Calculated properties

rev-vdW-DF2 predicts that Br adatom on Al-terminated Al3Ta(110) has a shortest bond from adsorbate Br to surface Al of 2.58 Å.
rev-vdW-DF2 predicts that adsorbed Al(CH3)3Br on Al-terminated Al3Ti(110) has a shortest bond from adsorbate Br to surface Al of 2.51 Å, a Al-Br bond length within the adsorbate of 2.63 Å and a longest Al-C bond length within the adsorbate of 2.03 Å.